* a-InGaZnO$_{4}$, O atom (bonded to 1 In and 2 Ga; 2.46 Å from the defect) at an O vacancy holding one H (charge -1; as H on metal; the missing O was bonded to 1 In, 1 Ga and 1 Zn; nearest metals In at 1.9 Å, Ga at 2.1 Å, Zn at 2.1 Å, Ga at 2.8 Å and Ga at 3.2 Å): HSE06 on r2SCAN geometries (remark: such values missed their lab check; a learned potential made the glass; it may ionize in a larger cell; metals trap two of the electrons, and in HSE06 such forms are almost never as stable as charge +1) quadrupole coupling C_Q of ¹⁷O 6.87 MHz